Calculated properties

According to r2SCAN, an O atom (bonded to 3 In; 2.87 Å from the defect) at interstitial H (charge -1; as H on metal; nearest metals In at 1.8 Å, In at 2.0 Å, Ga at 3.3 Å, Ga at 3.4 Å and Ga at 3.5 Å) in amorphous In-Ga-O with In:Ga = 3:1 (remark: not checked against measurements; a learned potential made the glass; usually not the lowest form at this charge; includes a lasting rearrangement of the glass; without the cell's charged background, about 0.2 eV higher per unit of positive charge; with the core hole its sign may differ) has an initial-state O 1s binding-energy shift (relative to its element's mean in the defect-free film) of -0.43 eV and an initial-state O 1s binding-energy shift (relative to the same atom without the defect) of 0.20 eV.

At the RPBE on rescaled rev-vdW-DF2 geometries level, Pt in place of one Si atom 1.9 Å below the Si-terminated TaSi2(10-12) surface (remark: the same calculation in rev-vdW-DF2 missed its lab check on pure metals) shows a substitution energy (Pt taken from solid Pt, Si returned to solid Si) of 0.55 eV and a segregation energy (from the like site 4.2 Å deep, negative if this site is favored) of -0.32 eV.

At the r²SCAN+rVV10//rev-vdW-DF2 level, Hacac adsorbed on Al/Sc-terminated Al3Sc(111) (Hacac: acetylacetone (enol)) (remark: the same calculation in rev-vdW-DF2 missed its lab check on binding energies) shows a harmonic free energy of adsorption at 10 Pa (200 °C) of -0.36 eV, a harmonic free energy of adsorption at 10 Pa (300 °C) of -0.08 eV and a harmonic free energy of adsorption at 10 Pa (400 °C) of 0.21 eV.

At the transition-state theory on rev-vdW-DF2//r²SCAN+rVV10 level, the reaction RuO4 → RuO3* + O* at a full inhibitor layer of benzenethiol (bound by PhSH → C6H5* + S* + ½ H2; 1.9 per nm²), less one molecule per cell, on clean Ru(0001) (1.57 nm² cell, gas at 10 Pa) (remark: not checked against measurements; a higher saddle may lie on the way; a structure isn't fully relaxed; from a constrained structure, not a true saddle; its electronic state is in doubt; with estimated vibrations) shows a log10 of the net rate per site in s⁻¹, ignoring competing reactions (150 °C) of 4.3.

At the optB86b-vdW level, a parallel bilayer of MoSe2 midway between AbA BcB and AbA CaC stacking (under a vertical pressure of 0.5 GPa, sites lettered from the bottom, anions in capitals) (remark: not checked against measurements; sensitive to the choice of valence shells) shows an energy (enthalpy) relative to AbA BcB stacking of 20.23 meV per unit cell and an interlayer spacing between the facing atomic planes of 3.221 Å.

At the r²SCAN+rVV10 level, AlN(10-10), with one OH on each top Al and one H on each top N, after adsorbing 6.5 HCl per nm² (0.93 nm² cell) (remark: a rebuilt layer, which a real surface needn't reach; the starting surface has a lower form) shows a number of broken back bonds in the cell of 6.

At the PBEsol on r²SCAN+rVV10 geometries level, a vacuum-separated HfO2 (001) slab containing 6 cation planes and constructed from the non-centrosymmetric orthorhombic structure (space group Pca2_1) (polar axis c, 1×2 cell, with 2 × (OH⁻ added on the positive face and H⁺ added on the negative face), doped with 2 Lu for Hf and 1 O vacancy per 52 Å² cell, dopants in the outermost cation layer at the polarization's negative face) (remark: not checked against measurements) shows a solution energy (taking up bixbyite Lu2O3 and giving off monoclinic HfO2) of -0.247 eV per Lu.

At the PBEsol ΔSCF on r²SCAN+rVV10 geometries level, an O atom (in C4H10AlO; bonded to C and Al; accepting an H bond from O) of the adsorbed product of the step O-H* + AlMe2(OiPr) → O-AlMe(OiPr)* + CH4 on hydroxylated α-Al2O3(0001), with 15.3 bridging OH per nm² (coverage 0.73 per nm²) (remark: not checked against measurements; the product may have lower forms) shows a core-level O 1s binding-energy shift (relative to O bonded to C and Al in gaseous AlMe2(OiPr)) of -1.91 eV.

According to r²SCAN+rVV10, the ligand transfer O* + TiF4 → O-TiF3* + F*, which hands F to a top Hf atom (originally bonded to 5 O) on bare amorphous HfO2 (1.19 nm² cell) (remark: one patch of a glass that a learned potential made) has a Bader charge of the reacting O atom at the transition state of -1.27 e, a Bader charge of the reacting Hf atom at the transition state of 2.73 e, a Bader charge of the reacting Ti atom at the transition state of 2.39 e and a Bader charge of the reacting F atom at the transition state of -0.72 e.

According to HSE06, self-trapped holes (a peroxide at charge +2) in amorphous In-Ga-Zn oxide (In:Ga:Zn = 1:3:2) (on atoms within a few Å of an O site at the top of the valence band, originally bonded to Ga at 1.91 Å, Zn at 1.94 Å, In at 2.02 Å) (remark: a learned potential made the glass; not checked against measurements, and a related check on crystals missed; a single hole may be bound too weakly; one site in one model) has an effective correlation energy U of -0.55 eV.

At the rev-vdW-DF2 level, CH3 adsorbed on the N/Ti-terminated TiN(100) surface shows a zero-point energy change on adsorption of 0.11 eV, a net Bader charge on the adsorbate of -0.53 e, a work function change on adsorption (one adsorbate per 1.07 nm²) of 0.49 eV and a highest harmonic wavenumber of the adsorbate of 2974 cm-1.

At the r2SCAN level, an O atom (bonded to 3 In and 1 Zn; 3.70 Å from the defect) at interstitial H (charge -1; as H on metal; nearest metals In at 2.0 Å, In at 2.0 Å, Zn at 2.4 Å, Zn at 2.8 Å and In at 3.6 Å) in amorphous 5:1:3 indium-gallium-zinc oxide (remark: such values missed their lab check; a learned potential made the glass; usually not the lowest form at this charge; the sign means little, as η is near 1) shows a quadrupole coupling C_Q of ¹⁷O of -2.24 MHz and a field-gradient asymmetry η of 0.95.

According to HSE06+rVV10 on r²SCAN+rVV10 geometries, one Rh atom on free-standing pristine monolayer MoS2 in the 1H phase, under 4% biaxial tension (remark: the same calculation in r2SCAN+rVV10 missed its lab check) has a binding energy (at its deepest site, against the free atom, positive if bound) of 2.85 eV and an energy relative to the free atom (at the transition state for passing through) of -1.27 eV.

According to RPBE//r²SCAN+rVV10, the ligand transfer F* + SiCl2(CH3)2 → Cl* + SiFCl(CH3)2, which hands Cl to a top Mg atom (originally bonded to 5 F) on MgF2(110) facet (1.58 nm² cell) (remark: r2SCAN+rVV10 missed its lab check on barriers; the ligand ends on another atom) has an overall barrier (largest rise from any state to a later one, desorption included) of 0.92 eV.

At the ωB97M-V/SMD//B3LYP-D4 level, the cleavage of the Si–O bond by aqueous HF2⁻ in the Si(OH)2F-OSi(OH)3 cluster model of SiO2 (3 further explicit waters, etchant at 1 mol/L, associative path) (remark: this method missed its lab check) shows a Gibbs energy of the reactant complex relative to the separated reactants (25 °C) of -3.0 kJ/mol, a Gibbs energy of the first transition state relative to the separated reactants (Si-F forms and H transfer, 25 °C) of 18.1 kJ/mol, a Gibbs energy of the first intermediate relative to the separated reactants (adduct, 25 °C) of -4.1 kJ/mol, a Gibbs energy of the second intermediate relative to the separated reactants (adduct, 25 °C) of 20.5 kJ/mol, a Gibbs energy of the third transition state relative to the separated reactants (Si-O breaks, 25 °C) of 31.7 kJ/mol and a Gibbs energy of the product complex relative to the separated reactants (25 °C) of -17.0 kJ/mol.

According to RPBE//rev-vdW-DF2, SiI2 bound to the silicon-terminated (10-11) face of hexagonal-phase MoSi2 (remark: the same calculation in rev-vdW-DF2 missed its lab check; the surface itself rearranges) has an adsorption energy (negative if bound) of -1.64 eV and a formation energy (against HI(g), SiH4(g) and H2(g)) of -1.66 eV.

According to LAK on r²SCAN geometries, an In atom (bonded to 4 O; 2.98 Å from the defect) at an O vacancy holding one H (charge -1; as H on metal; the missing O was bonded to 2 In and 2 Ga; nearest metals Ga at 1.8 Å, Ga at 2.3 Å, In at 2.5 Å, Zn at 3.4 Å and In at 3.5 Å) in InGaZnO4 (amorphous, quench rate = 270 K/ps) (remark: such values missed their lab check, which had only other elements; a learned potential made the glass; the structure isn't a minimum in HSE06; it may ionize in a larger cell; metals trap two of the electrons, and in HSE06 such forms are almost never as stable as charge +1; includes a lasting rearrangement of the glass) has a quadrupole coupling C_Q of ¹¹⁵In of 226 MHz.

At the r²SCAN + Boltzmann transport with a constant mean free path level, rammelsbergite (NiAs2) (Pnnm) (r2SCAN structure, axes c < a < b) (remark: not checked against measurements) shows a transverse orbital magnetoresistance Δρ/ρ (averaged over three axes, with field times mean free path at 100 T nm) of 1.0 %, a transverse orbital magnetoresistance Δρ/ρ (averaged over three axes, with field times mean free path at 1000 T nm) of 34 %, a longitudinal orbital magnetoresistance Δρ/ρ (averaged over three axes, with field times mean free path at 100 T nm) of 0.46 % and a longitudinal orbital magnetoresistance Δρ/ρ (averaged over three axes, with field times mean free path at 1000 T nm) of 13 %.

According to PBE0-D3(BJ), the gas-phase reaction BF3(NH3) → BF3 + NH3 (remark: this method missed its lab check) has a bond dissociation enthalpy at 298 K of 88.7 kJ/mol and a reaction entropy at 298 K and 1 bar of 146 J/(mol K).

At the r²SCAN+rVV10 level, the band of the O-H stretch of OH bonded to Si (2 modes per cell) at the reacting site before the step O-H* + Si(nPr)(OMe)3 → O-Si(nPr)(OMe)2* + MeOH on amorphous SiO2 with a surface OH density of 4.1 nm⁻² (1.5 nm² cell) (remark: not checked against measurements; one small patch, and a learned potential made the glass) shows an infrared intensity (per cell, field normal to the surface) of 65 km/mol.

At the r²SCAN on r²SCAN+rVV10 geometries level, wurtzite AlN with Sc on an Al site and O on an N site, paired, at the 180° domain wall on (11-20) (the armchair inversion boundary, charge +1, defect at (0.333, 0.667, 0) and (0.333, 0.667, -0.5) of the non-polar parent's cell, one defect per 107 Å² of wall, wall moving held flat) (remark: not checked against measurements; uncorrected for its images' field, which can attract the wall) shows a barrier for the wall to step through the defect (easier direction) of 1.705 eV, a barrier for the wall to step through the defect (harder direction) of 1.856 eV, a highest overall climb for the wall to pass the defect (easier direction) of 2.178 eV and a highest overall climb for the wall to pass the defect (harder direction) of 2.411 eV.

According to detailed balance with unit sticking on r²SCAN+rVV10//rev-vdW-DF2, SiBr2(CH3)2 adsorbed on Mo(110) (remark: the same calculation in rev-vdW-DF2 missed its lab check on binding energies) has a log10 of the desorption rate constant in s⁻¹ (200 °C) of 5.9, a log10 of the desorption rate constant in s⁻¹ (300 °C) of 7.7 and a log10 of the desorption rate constant in s⁻¹ (400 °C) of 8.9.

At the transition-state theory on PBE0-D3(BJ) level, the gas-phase reaction SnCl3(NHEt) → SnCl3(NH2) + C2H4 (remark: not checked against measurements) shows a log10 of the high-pressure rate constant in s⁻¹ (200 °C) of -15.4, a log10 of the high-pressure rate constant in s⁻¹ (300 °C) of -10.3 and a log10 of the high-pressure rate constant in s⁻¹ (400 °C) of -6.7.

At the ωB97M-V//ωB97X-D3(BJ) level, the gas-phase dissociative ionization e⁻ + 1-C4F8 → CF3CF2CFCF + F⁺ + 2 e⁻ (parent molecule: octafluoro-1-butene) shows a thermochemical threshold energy at 0 K of 22.92 eV.